* titanium (Ti) (P6_3/mmc), (10-12) CTB: DFT-r2SCAN (remark: rough) normal displacement across the fault (positive for expansion) -0.06 Å
* zinc telluride (ZnTe) (F-43m), intrinsic SF on (111), n = 2×10²⁰ cm⁻³: DFT-r2SCAN normal displacement across the fault (positive for expansion) 0.021 Å
* the intrinsic stacking fault on (111) in a random zinc-blende ZnSe0.25S0.75 alloy, without segregation: DFT-r2SCAN increase in separation across the fault, along the fault normal 0.019 Å
* cadmium (Cd) (P6_3/mmc), (10-11) CTB, after shear displacement parallel to the boundary plane, starting from the ideal structure: DFT-r2SCAN (remark: the crystal is soft or unstable, so it depends on the cell's height; rough) normal displacement across the fault (positive for expansion) 0.09 Å